First-principles data

Task: estimate the PBEsol result for a (110) slab of Al₃Sc₅ in P4/mmm (11.0 Å film).
Answer: surface energy 1.41 J/m²

Q: What does r²SCAN+rVV10 give for a (010) slab of CuV₉ in Cmmm (4.0 Å film)?
A: The surface energy is 2.76 J/m².

Q: What does r2SCAN give for a (110) slab of GaRu₅Ti₄ in P4/mmm (4.3 Å film)?
A: The surface energy is 2.53 J/m².

Task: estimate the r2SCAN result for a (100) slab of Sn₂BaRb₂Se₄ in C2/m (8.1 Å film).
Answer: surface energy 0.18 J/m²

Q: What does PET-OMAD-S (machine-learned potential) give for a (001) slab of Al₆AuPd₅ in P2/m (6.5 Å film)?
A: The surface energy is 1.21 J/m².

Task: estimate the r2SCAN result for the (100) surface of YbCr2Si2 in I4/mmm (3.7 Å film) (remark: doubtful).
Answer: surface energy 1.40 J/m²

Task: estimate the PBEsol result for a (110) slab of PdCoAs₆ in C2/m (8.9 Å film).
Answer: surface energy 1.00 J/m²

Task: estimate the LDA result for a (110) slab of Zn₃Au₂Rh in P4/mmm (4.3 Å film) (remark: doubtful: it includes the strain energy of another functional's geometry).
Answer: surface energy 1.87 J/m²